{"compound": "CrTi₄NbN₆", "space_group": "P3̄m1", "system": "+1% uniaxial strain along [0001]", "method": "hybrid DFT (HSE06)", "computed band gap [eV]": 0.00}
{"compound": "CoNiTe2", "space_group": "P-3m1", "system": "-1% uniaxial strain along [0001]", "method": "DFT (LDA)", "density of states within about 0.2 eV of the Fermi level [states/eV per atom]": 0.785, "mean Fermi velocity [10⁵ m/s]": 3.391}
{"compound": "ordered Ga₀.₂₅Al₀.₇₅P", "space_group": "Cm", "method": "AM05", "volume [Å³/atom]": 20.7}
{"compound": "1T-TiSe2", "space_group": "P-3m1", "system": "-2.4% biaxial strain in the (0001) plane, other dimensions held", "method": "r²SCAN+rVV10", "remark": "without LO-TO splitting", "top optical phonon [cm-1]": 322}
{"compound": "CaBe₂Ge₂", "space_group": "P4/nmm", "method": "SCAN", "density of states within about 0.2 eV of the Fermi level [states/eV per atom]": 0.131}
{"compound": "GaAlO₃", "space_group": "R3m", "method": "DFT (r2SCAN)", "remark": "doubtful: it includes the strain energy of another functional's geometry", "energy of formation [eV/atom]": -2.69}
{"compound": "TiF₃ (titanium trifluoride)", "system": "nanosheet", "method": "DFT (r2SCAN)", "net moment [μB/atom]": 0.25}
{"compound": "vacancy-ordered double perovskite cesium hexabromostannate", "space_group": "Fm3̄m", "method": "DFT (PBE)", "Poisson's ratio (Hill average)": 0.277, "longitudinal speed of sound in a polycrystal [km/s]": 1.806, "transverse speed of sound in a polycrystal [km/s]": 1.003, "elastic Debye temperature [K]": 97.71}